Simulation summary

Cu7S4 in P1, No. 1 by r²SCAN -> net magnetization 0.00 μ_B/atom
Hf2ZrC3 in Immm by r²SCAN -> net magnetization 0.00 μ_B/atom
rock salt KF by r²SCAN -> net magnetization 0.00 μ_B/atom
MgZnPN3 in Cc, No. 9 by r²SCAN -> net magnetization 0.00 μ_B/atom
InTa6C3Se6 in P-31m by r²SCAN -> net magnetization 0.00 μ_B/atom
Li3Y7Ge2S8 in P1, No. 1 by HSEsol -> net magnetization 0.00 μ_B/atom
SrO2 in I4/mmm, No. 139 by r2SCAN+rVV10 -> net magnetization 0.00 μ_B/atom
GdSc22TiTe12S24 in Pm, No. 6 by r2SCAN+rVV10 (remark: the magnetic order is undecided) -> net magnetization 0.13 μ_B/atom
ThPaN2 in P4/mmm, No. 123 by r²SCAN -> net magnetization 0.00 μ_B/atom
Nb3N5 in Cmcm by r²SCAN -> net magnetization 0.00 μ_B/atom
Zr6Al2N in Fm-3m by r²SCAN (remark: the magnetic order is undecided) -> net magnetization 0.10 μ_B/atom
LuNiB4 in Pbam, No. 55 by r²SCAN -> net magnetization 0.00 μ_B/atom
Hg(NO3)I in Pnma, No. 62 by r2SCAN+D4 -> net magnetization 0.00 μ_B/atom
Li4CaW3O12 in P2/c, No. 13 by r²SCAN -> net magnetization 0.00 μ_B/atom
La5Al3Ge3O18 in P-1, No. 2 by HSE06 -> net magnetization 0.00 μ_B/atom
Al2NbN4H2 in P63/mmc, No. 194 by r²SCAN (remark: the magnetic order is undecided) -> net magnetization 0.09 μ_B/atom